{"compound": "TaC", "space_group": "Fm-3m", "system": "Ca on Ta's site, rich limits set by the pure elements or spontaneous vacancies, ignoring other compounds", "method": "RPBE on r2SCAN geometries", "remark": "not checked against measurements", "solution energy of Ca under Ta-rich conditions, relative to bulk Ca [eV]": 0.98, "solution energy of Ca under C-rich conditions, relative to bulk Ca [eV]": 0.57}
{"compound": "amorphous SiO2 with 4.1 OH per nm²", "system": "band of the symmetric Si-O stretch of O bonded to C and Si (mixed with the symmetric Si-O stretch of O bonded to two Si; motion of the slab's own bonds; one mode per cell) at the reacting site after the step O-H* + Si(nPr)(OMe)3 → O-Si(OMe)3* + C3H8, 1.5 nm² cell", "method": "rev-vdW-DF2", "remark": "not checked against measurements; one small patch, and a learned potential made the glass; the product may have lower forms; less sure, as it couples to atoms that were held", "per-cell infrared absorption intensity for light polarized normal to the surface [km/mol]": 2.8}